Ag2ScLa2 (space group P4/mbm, No. 127); r²SCAN; average volume per atom 27.8 Å³/atom